DFT results

With PBEsol, we obtain for antisite disorder in ZrSi2 in Cmcm (long-range order parameter 0.49, where 1 is ordered and 0 random) (remark: the lattice partly rebuilt itself on relaxing; a cell changed shape, which a film might not allow; not fully relaxed) a typical Zr–Zr NN distance of 3.15 Å, a typical separation of Zr from its nearest Si neighbour of 2.67 Å and a typical Si–Si NN distance of 2.43 Å.